DFT results

PBEsol ΔSCF on r2SCAN+rVV10 geometries run on a-SiO2 with OH coverage of 4.1 nm⁻², C atom (bonded to 3 H and C; one of 2 alike) of intact adsorbed AlMe2(OiPr), coverage 0.69 per nm² (remark: not checked against measurements; one small patch, and a learned potential made the glass; the surface is metastable, as it has a lower form; at best metastable, as a reacted form is lower) finished: C 1s core-level shift (CLS) referenced to the C atom with 3 H and one C as neighbors in an isolated AlMe2(OiPr) molecule = 0.19 eV
r2SCAN+rVV10 run on tetragonal P42/nmc HfO2 with N occupying 9.38% of anion sites and compensating V_O on 4.69% of O sites, stress-free, Hf32O55N6 cell (remark: not checked against measurements; the cell is held, and may deform if free) finished: mean electronic dielectric constant = 5.04